Calculated properties

Within SOGGA11, a substitutional vanadium impurity at the Co site in tetragonal Co$_2$B [I4/mcm] (substituted fraction x = 1/16) is found to have a density of states within about 0.4 eV of the Fermi level of 1.114 states/eV per atom, a spin polarisation near the Fermi level of -31.43 %, a net spin moment of the cell of 9.992 μB and a largest spin moment on one atom of 1.147 μB. A substitutional Co impurity at the Pt site in cubic Rh$_7$Pt [Fm$\bar{3}$m] (substituted fraction x = 1/4) was studied in SevenNet-l3i5 (machine-learned potential), where its substitution energy equals 0.18 eV. Sb substituting for Ge in orthorhombic GeS [Pnma] (1 in 16) was studied in DFT (r2SCAN) (remark: doubtful: it includes the strain energy of another functional's geometry), where its substitution energy equals 1.04 eV. Within MS-PBEl, trigonal MoSi$_5$C$_6$ [P3m1] is found to have a density of states within about 0.4 eV of the Fermi level of 0.172 states/eV per atom. Within PET-OMat-S (machine-learned potential), a tetragonal BaYIn$_2$(110) slab [P4/mmm] (thickness t = 11.0 Å) is found to have a surface energy of 0.48 J/m2. A nanosheet of monoclinic CaPb$_2$Br$_6$ [C2/m] (2L) was studied in DFT (LDA), where its calculated smallest direct gap equals 3.084 eV. Within DFT (r2SCAN), a (110) film of Au2AgZn (about 10 Å thick, with Cd for the outermost Ag) is found to have a work function of 4.44 eV. Within hybrid DFT (HSE06), neutral antisite Sb on the Te sublattice (6-fold site) in a sheet of Bi$_2$Sb$_2$Se$_3$Te$_3$ (20-atom simulation cell) is found to have a calculated widest gap near the Fermi level of 0.392 eV, a calculated gap between filled and empty levels of 0.392 eV, a net spin moment of the cell of 1 μB and a largest spin moment on one atom of 0.233 μB. Within AM05, orthorhombic Y$_3$AlInN$_5$ [Imm2] is found to have a calculated band gap of 0.85 eV. Within N12, a substitutional Ga impurity at the Al site in orthorhombic YPd$_5$Al$_2$ [Fmmm] (substituted fraction x = 1/8) (remark: doubtful: it includes the strain energy of another functional's geometry) is found to have a substitution energy of 0.36 eV. an orthorhombic Ru$_3$Rh$_2$CoAl$_6$(001) slab [Immm] (thickness t = 18.8 Å) was studied in N12, where its density of states within about 0.2 eV of the Fermi level equals 0.404 states/eV per atom. A (10$\bar{1}$0)-oriented slab of Sr$_2$RhGa$_6$ (~10 Å thick, indexed on the ordered crystal's axes, outermost Ga replaced by Sn) was studied in EV93, where its work function equals 2.76 eV. HfZr5Ru4 [P4/mmm] was studied in DFT (r2SCAN), where its density of states within about 0.2 eV of the Fermi level equals 0.488 states/eV per atom. Within MACE-MPA-0 (machine-learned potential), a double perovskite Ca$_2$AlNbO$_6$(010) slab (thickness t = 5.4 Å) (remark: doubtful) is found to have a surface energy of 0.99 J/m2. orthorhombic TaIr [Pmma] was studied in mBEEF, where its density of states within about 0.4 eV of the Fermi level equals 0.742 states/eV per atom. Within r2SCAN+rVV10, MnIrCl6 [C2] is found to have a lattice constant a of 6.079 Å, a lattice constant b of 10.37 Å, a lattice constant c of 6.046 Å, a density of 4.262 g/cm³, a mean distance to the nearest neighbour of 2.346 Å and a β of the conventional cell of 109.8 °. Within AM05, Pd substituting for Pt in PtNi3GeSi3 [R3] (1 in 4) is found to have a density of states within about 0.4 eV of the Fermi level of 0.403 states/eV per atom. A nanosheet of monoclinic TaSn$_2$SSe$_5$ [Cm] (layer count 1) was studied in rVV10, where its formation energy equals -0.38 eV/atom. Within DFT (r2SCAN), a substitutional Ag impurity at the Cu site in hexagonal LaNi$_4$Cu [P$\bar{6}$m2] (substituted fraction x = 1/6) is found to have a lattice constant a of 5.024 Å, a lattice constant c of 3.956 Å, a mean distance from the doped site to its 6 nearest neighbours of 2.537 Å and a change in volume per atom of 1.408 %. Within r2SCAN+D3(BJ), a rhombohedral Hf$_2$TiNbN$_4$(11$\bar{2}$0) slab [R3m] (thickness t = 7.8 Å) (remark: doubtful: it includes the strain energy of another functional's geometry) is found to have a surface energy of 3.06 J/m2. a tetragonal Zr$_5$Fe$_4$Rh(110) slab [P4/mmm] (thickness t = 8.9 Å) was studied in hybrid DFT (HSE06), where its magnetic moment equals 0.58 μB/atom. Neutral antisite Ni on the Cu sublattice (next to 11 Cu and 1 Ni) in monoclinic CoNi$_2$Cu$_5$ [Pm] (32-atom simulation cell) was studied in DFT (r2SCAN), where its density of states within about 0.4 eV of the Fermi level equals 0.686 states/eV per atom, its spin polarisation near the Fermi level equals -49.08 %, its net spin moment of the cell equals 11.71 μB and its largest spin moment on one atom equals 2.029 μB. cubic MgAg$_2$Zn [Fm$\bar{3}$m] was studied in DFT (r2SCAN), where its density of states within about 0.2 eV of the Fermi level equals 0.248 states/eV per atom and its mean Fermi velocity equals 14.07 10⁵ m/s. hexagonal LaB$_2$C$_6$ [P6/mmm] was studied in MACE-MPA-0 (machine-learned potential) (remark: doubtful: the cell and its end members may not have kept one structure), where its energy of mixing from LaC8 and LaB8 in the P6/mmm structure equals -223.9 meV/atom. Within hybrid DFT (HSE06), Ta$_2$AlC MAX phase is found to have a calculated band gap of 0.00 eV. Experimentally, it has a band gap of 0 eV (211 MAX phase, a metal, no gap). Within TASK, ZrSnSiGeO8 [I-4m2] is found to have an electron effective mass of 0.51 m_e. The (110) surface of Pt5Au [P4/mmm] (7.9 Å film) was studied in hybrid DFT (HSE06) (remark: doubtful: it includes the strain energy of another functional's geometry), where its surface energy equals 1.81 J/m2. Within DFT (LDA), a neutral vacancy on the La sublattice in trigonal LaSc$_2$NO$_2$ [P$\bar{3}$m1] (54-atom simulation cell) is found to have a density of states within about 0.4 eV of the Fermi level of 0.240 states/eV per atom. Within DFT (LDA), a MoSi2-type OsAl$_2$(001) slab (thickness t = 8.3 Å) is found to have a work function of 3.10 eV. Within r2SCAN+D3(BJ), As substituting for S (site 5 of 8) in Mg3Zn5S8 [P3m1] (1 in 24) (remark: doubtful: it includes the strain energy of another functional's geometry) is found to have a substitution energy of 3.92 eV. Within HSEsol, a (111) slab of CeCs2I6 [Fm-3m] (6.8 Å film) is found to have a calculated band gap of 2.00 eV. Within DFT (r2SCAN), neutral antisite Zn on the Au sublattice (14-fold site) in tetragonal Mg$_3$Sc$_2$Au$_2$Zn [P$\bar{4}$m2] (32-atom simulation cell) is found to have a density of states within about 0.4 eV of the Fermi level of 0.434 states/eV per atom.